formula; system; theory; calculated Eg [eV]
GeBiInSe4; sheet; DFT-LDA; 0.24